Calculated properties

r2SCAN+rVV10 predicts that a free-standing (011) slab of polar orthorhombic (Pca21) ZrO2 with 8 cation layers (polar axis ∥ c, surface O-to-F exchange (2 F per O) at a coverage of 3 exchanged O per 38 Å² on each face) (remark: not checked against measurements) has an effective coordination number in cation layer 7 (counted from the polarization's positive face) of 6.5 and an effective coordination number in cation layer 8 (counted from the polarization's positive face) of 5.7.

r2SCAN+rVV10 gives a free-standing (011) slab of polar orthorhombic (Pca21) Hf0.5Zr0.5O2 with 8 cation layers (polar axis c, Hf and Zr in alternate planes, at +1.5% biaxial strain, bare, faces named by its polarization as cut) (remark: not checked against measurements; the film left that phase as it relaxed, and what it became depends on the search) an effective coordination number in cation layer 7 (counted from the polarization's positive face) of 6.4 and an effective coordination number in cation layer 8 (counted from the polarization's positive face) of 5.5.

r2SCAN+rVV10 gives a freestanding Al2O3 thin film with (010) surfaces and 12 cation layers derived from the bulk θ structure (C2/m) (Miller indices referred to a 11.8 × 2.9 × 5.6 Å cell, clean surface) (remark: not checked against measurements) an effective coordination number in cation layer 7 (counted from the face with the higher vacuum level) of 4.9, an effective coordination number in cation layer 8 (counted from the face with the higher vacuum level) of 4.9, an effective coordination number in cation layer 9 (counted from the face with the higher vacuum level) of 4.9, an effective coordination number in cation layer 10 (counted from the face with the higher vacuum level) of 4.8, an effective coordination number in cation layer 11 (counted from the face with the higher vacuum level) of 4.4 and an effective coordination number in cation layer 12 (counted from the face with the higher vacuum level) of 3.7.

r2SCAN+rVV10 predicts that a free-standing (011) film of 8 cation layers cut from polar orthorhombic (Pca21) HfO2 (polar axis c, with 1 × (O replaced by N on the positive face and O replaced by F on the negative face) per 37 Å² cell) (remark: not checked against measurements) has an effective coordination number in cation layer 7 (counted from the polarization's positive face) of 6.8 and an effective coordination number in cation layer 8 (counted from the polarization's positive face) of 5.3.